| Crystal | Symmetry | System | Functional | Remark | Result |
|---|---|---|---|---|---|
| monoclinic Sb3AlPAs3 | Pm | - | PET-OMAD-S (machine-learned potential) | - | shear modulus (VRH average) 25.10 GPa; Young's modulus E in the Hill approximation 64.27 GPa; Poisson's ratio from the Hill-averaged bulk and shear moduli 0.280; polycrystalline longitudinal elastic wave velocity vl 3.752 km s⁻¹; transverse wave speed cT in a polycrystalline solid 2.073 km s⁻¹; θD from the mean sound velocity 241.7 K |
| monoclinic ScGa3Al2N6 | Cm | - | PBE | - | cell length a 11.81 Å; b 3.234 Å; unit-cell parameter c 7.685 Å; calculated density 4.582 g/cc; ⟨dNN⟩ 1.939 Å; lattice angle β of the conventional cell 104.5 ° |
| orthorhombic ordered Mg0.75Zn0.25O | Pmm2 | (010)-plane biaxial strain: +1.5% | PET-OMat-S (machine-learned potential) | - | strain energy per atom 3.472 meV/atom; mean biaxial stress (tension positive) 3.110 GPa |
| ZnTiO3 | R-3c | - | optB88-vdW | doubtful | effective mass of electrons 1.10 m0 |
| tetragonal ordered AlP0.8As0.2 | I-4m2 | - | PBE | doubtful | effective mass of electrons 0.35 m0 |
| rhombohedral GeBiSbTe4 | R3m | - | rev-vdW-DF2 | - | E_form -0.05 eV per atom |
| Zr2CN | Fd-3m | - | LDA | doubtful: it includes the strain energy of another functional's geometry | total-energy difference E − E(ordered R-3m) 0.061 meV/atom |
| Mn2Sb2O5 | P-3m1 | at 4.5 GPa | MS2 | doubtful: the average over energy may be far from the value at the Fermi level itself, and can even change the other way | density of electronic states g(E) within roughly 0.2 eV on either side of the Fermi level 0.096 states/eV per atom; spin polarization around the Fermi energy 77.18 % |
| tetragonal Mg4SSeTe2 | P4mm | - | PBE | - | calculated density 4.133 g/cc; ⟨dNN⟩ 2.663 Å |
| orthorhombic Ti2GeO6 | C222 | - | r2SCAN | - | V/N 18.8 Å³ per atom |
| pyrochlore lead pyrotantalate | Fd-3m | P = 3 GPa | MACE-MPA-0 (machine-learned potential) | - | V/N 14.1 Å³ per atom |
| orthorhombic HfZr2TiN4 | Imma | Imma-type order, 46% pairs of dissimilar atoms | PBE | - | E_form -1.73 eV per atom |